First-principles data

According to LAK on r²SCAN geometries, an In atom (bonded to 6 O; 3.01 Å from the defect) at interstitial H (charge -1; as H on metal; nearest metals In at 1.9 Å, In at 1.9 Å, In at 2.3 Å, In at 3.0 Å and Zn at 3.6 Å) in amorphous In-Zn oxide (In:Zn = 5:1) (remark: such values missed their lab check, which had only other elements; a learned potential made the glass; usually not the lowest form at this charge) has a nuclear quadrupole interaction constant C_Q(¹¹⁵In) of -153 MHz.